compound	symmetry	case	functional	average Mössbauer isomer shift (IS) referenced to EuF3 [mm/s]
monoclinic Eu1 Ge2 K1 O6	#15	europium-151 Mössbauer spectra	r2SCAN	1.7
tetragonal Eu2ZnAl7 intermetallic	#99	europium-151 Mössbauer spectra	r2SCAN	-9.3
monoclinic CsEu2I5 (cesium europium iodide)	#14	europium-151 Mössbauer spectra	r2SCAN+rVV10	-14.3
hilgardite-type Eu2B5O9Br	-	europium-151 Mössbauer spectra	r2SCAN	-14.6
hexagonal EuGaSn intermetallic	#194	europium-151 Mössbauer spectra	r2SCAN	-10.7
trigonal Co2 Eu2 O2 S1 Se1	#156	europium-151 Mössbauer spectra	r2SCAN	-8.0
triclinic Eu4MgTi3O12 (europium magnesium titanium oxide)	#2	europium-151 Mössbauer spectra	r2SCAN	-6.0
tetragonal Ba2 Cu2 Eu3 Mn2 O12	#139	europium-151 Mössbauer spectra	r2SCAN	-2.1
tetragonal Eu3 F4 S2	#139	europium-151 Mössbauer spectra	r2SCAN	-5.5
Eu4B4O11F2	C2/c	151Eu Mössbauer spectrum	r2SCAN	0.4
LaEu3V4O16	C222	151Eu Mössbauer spectrum	r2SCAN	1.4
monoclinic Eu3Pd2P4 (europium palladium phosphide)	#12	europium-151 Mössbauer spectra	r2SCAN	-8.8
Eu5Pt4	Pnma	151Eu Mössbauer spectrum	r2SCAN	-4.8
orthorhombic Eu3In2P4 (europium indium phosphide)	#58	europium-151 Mössbauer spectra	r2SCAN+rVV10	-9.6
monoclinic RbEu2I5 (rubidium europium iodide)	#14	europium-151 Mössbauer spectra	r2SCAN+rVV10	-14.2
monoclinic Eu11Zn6As12 (europium zinc arsenide)	#12	europium-151 Mössbauer spectra	r2SCAN+rVV10	-9.6
trigonal Eu3Cu2Zn2P4 (europium copper zinc phosphide)	#164	europium-151 Mössbauer spectra	r2SCAN	-9.2
Eu3SnI8	R-3m	151Eu Mössbauer spectrum	r2SCAN+rVV10	-13.2
tetragonal Eu2 Ge1 Mo1 O8	#82	europium-151 Mössbauer spectra	r2SCAN	1.4
trigonal Eu3Ir2H12 (europium iridium hydride)	#164	europium-151 Mössbauer spectra	r2SCAN	-12.2
Eu3Pd2Sn2	Pbcm	151Eu Mössbauer spectrum	r2SCAN	-8.0
monoclinic Eu2GaI (europium gallium iodide)	#11	europium-151 Mössbauer spectra	r2SCAN+rVV10	-9.6
orthorhombic Eu5In2Sb6 (europium indium antimonide)	#55	europium-151 Mössbauer spectra	r2SCAN+rVV10	-10.3
Eu3Co2In15	P4/mbm	151Eu Mössbauer spectrum	r2SCAN	-10.5